Compound & Space group & System & Method & Result \\
\hline
LiO & No. 189 & +3% strain along [1-100], no Poisson relaxation & DFT (LDA) & strain energy per atom 3.639 meV atom⁻¹; longitudinal stress in uniaxial tension (+) or compression (−) 5.194 GPa \\
D022 Ni3Ta & No. 139 & (100) biaxial strain, ε = +1.2% & PET-OMat-S (machine-learned potential) & strain energy per atom 2.658 meV atom⁻¹; average in-plane stress (σ_xx + σ_yy)/2 (tensile > 0) 2.800 GPa \\
wurtzite GaN & P63mc & +2% biaxial strain in the (10-10) plane & DFT-r2SCAN & strain energy per atom 11.19 meV atom⁻¹; average in-plane stress (σ_xx + σ_yy)/2 (tensile > 0) 7.712 GPa \\
Ga3InP4 & No. 156 & (10-10) in-plane biaxial strain of -3.6%, no out-of-plane cell relaxation & DFT-PBEsol & strain energy per atom 36.65 meV atom⁻¹; average in-plane stress (σ_xx + σ_yy)/2 (tensile > 0) -8.231 GPa \\